DFT results

## MgNiO₂ [#166], (11-20)-oriented surface, 9.0 Å film
DFT (LDA) results
calculated energy gap: 0.00 eV

## shandite-type Pb₂Rh₃Se₂, neutral V_Se defect, 28-atom cell
DFT (PBEsol) results
mean outward NN displacement Δr around the defect: -0.060 Å
maximum atomic displacement in the host lattice: 0.162 Å

## Be₂CaGe₂ [#129], (100)-oriented surface, 6.0 Å film
DFT (PBE) results
average distance from each atom to its closest neighbor: 2.490 Å
slab thickness between the outermost nuclei: 4.416 Å
separation of the closest pair of atoms: 2.319 Å

## rock-salt SrO [Fm-3m], (001) surface, 15.6 Å film
WC results
valence band maximum below the vacuum level: 3.63 eV